Simulation summary

## P at the coincidence interface of Mo(110) with β-Si3N4(0001), substituting for Mo 1.2 Å from the interface plane, one solute atom per 1.05 nm², matched at 15:2 surface cells, rotated by 19.5°, Si3N4 strained by 3.6% and 1.5%
r²SCAN results
remark: not checked against measurements; an idealized interface, with no sites tried inside the Si3N4
solute segregation energy, referenced to a substitutional site in bulk Mo (negative values favour segregation): -1.15 eV

## Zr at the Σ7 (321)/[1̄11] symmetric tilt GB in bcc Mo, solute coverage of one atom per 0.93 nm²
RPBE results
remark: the same calculation in r2SCAN missed its lab check
segregation energy at the most stable site, relative to a substitutional site in bulk Mo (negative = favorable segregation): -0.87 eV

## Al at the coincidence interface of Mo(110) with N-terminated TiN(111), one solute atom per 0.98 nm², matched at 14:13 surface cells, rotated by 0.8°, TiN strained by 0.2% and -2.7%
r²SCAN results
remark: not checked against measurements; an idealized interface, with no sites tried inside the TiN
segregation energy at the most stable site, relative to a substitutional site in bulk Mo (negative = favorable segregation): -0.14 eV

## Ni at the Mo(110)/α-quartz SiO₂(0001) coincidence interface with O-terminated SiO₂, areal solute density 1/1.19 nm⁻², commensurate 17:6 surface cells, θ = 4.7°, ε(SiO₂) = -0.9%, -4.3%
RPBE results
remark: not checked against measurements; an idealized interface, with no sites tried inside the SiO2; the partner has distorted
segregation energy at the most stable site, relative to a substitutional site in bulk Mo (negative = favorable segregation): -1.18 eV

## F at the coincidence interface of Mo(110) with bcc Ta(110), one solute atom per 0.63 nm², matched at 9:8 surface cells, rotated by 19.5°, Ta strained by 1.1% and 1.1%
r²SCAN results
remark: not checked against measurements; an idealized interface, with no sites tried inside the Ta; an atom of the conductor has entered the other material; a lower, rearranged form isn't counted
segregation energy at the most stable site, relative to a substitutional site in bulk Mo (negative = favorable segregation): -2.12 eV

## Zr at the Mo/α-Al₂O₃ coincidence phase boundary, (110) plane of Mo against the Al-terminated (0001) plane of α-Al₂O₃, areal solute density 1/0.77 nm⁻², commensurate 11:4 surface cells, θ = 7.1°, ε(Al₂O₃) = 2.4%, -3.9%
RPBE results
remark: not checked against measurements; an idealized interface, with no sites tried inside the Al2O3; the cell's two interfaces act on each other across the thin layer
segregation energy at the most stable site, relative to a substitutional site in bulk Mo (negative = favorable segregation): -1.98 eV